Simulation summary

* Ru(0001)-p(2×2)-O (θ = 1/4, hcp sites), surface Ru atom (bonded to O and 9 Ru, and to O of the adsorbate; 1.1 Å below the adsorbate-free surface's top heavy atom) beside intact adsorbed (3-aminopropyl)triethoxysilane, adsorption density 0.57 nm⁻²: RPBE ΔSCF on r2SCAN+rVV10 geometries (remark: its lab check passed, but had no case like this) Ru 3d5/2 core-level binding energy relative to E_F (calibrated against one experimental peak) 280.12 eV, Ru 3d5/2 binding energy shift relative to the substrate peak 0.12 eV